First-principles data

With GGA-PBEsol, we obtain for the neutral point defect Vac_O (next to 1 Pb, 1 Sc and 1 Ta) in orthorhombic ScPb₂TaO₆ (space group Amm2, No. 38) (30-atom cell) an average outward displacement of the defect's nearest neighbors of -0.031 angstrom and a largest displacement magnitude among host-lattice atoms of 0.238 angstrom.